First-principles data

compound, system, theory, remark, result
a free-standing (101) film of 6 cation layers cut from polar orthorhombic (Pca21) ZrO2, "polar axis c, 1×2 cell, with 1 × (O²⁻ added on the positive face and O²⁻ taken off on the negative face) per 74 Å² cell", PBEsol on r2SCAN+rVV10 geometries, not checked against measurements, specific surface energy (mean of both faces) 1.61 J/m^2; relative energy with the bulk monoclinic (P21/c) phase set to zero 674.0 meV per cation; E_rel of the parent crystal (reference: bulk monoclinic P21/c) 52.3 meV per cation; total-energy difference from the pristine slab per charge pair introduced at the surfaces (negative = stabilizing) -0.819 eV; vacuum level difference between the polar faces (positive minus negative) 0.26 eV
freestanding (111)-oriented monoclinic HfO₂ (P21/c) thin film with a thickness of 5 cation layers, bare 2×1 slab, PBEsol on r2SCAN+rVV10 geometries, not checked against measurements, specific surface energy (mean of both faces) 1.40 J/m^2; relative energy with the bulk monoclinic (P21/c) phase set to zero 425.0 meV per cation; unsigned vacuum potential jump ΔV_vac between opposite faces 0.00 eV
"slab model of the tetragonal Hf₀.₅Zr₀.₅O₂ (110) surface (P42/nmc, free-standing, 8 cation layers)", "Miller indices referred to a 3.6 × 3.6 × 5.2 Å cell, alternating Hf and Zr planes, clean surface", LDA on r2SCAN+rVV10 geometries, not checked against measurements; it may have no barrier to the lower form; only metastable, specific surface energy (mean of both faces) 2.08 J/m^2; relative energy with the bulk monoclinic (P21/c) phase set to zero 510.5 meV per cation; unsigned vacuum potential jump ΔV_vac between opposite faces 0.01 eV